Calculated properties

Crystal	Space group	Method	Result
FrMo₃O₈	#164	HSE06	calculated minimum vertical gap between the valence and conduction bands 2.40 eV
SrMgGe2	Pnma	r²SCAN	nearest-neighbour Ge–Ge distance 2.56 Å; closest Mg–Ge contact distance 2.70 Å; closest Sr–Ge contact distance 3.25 Å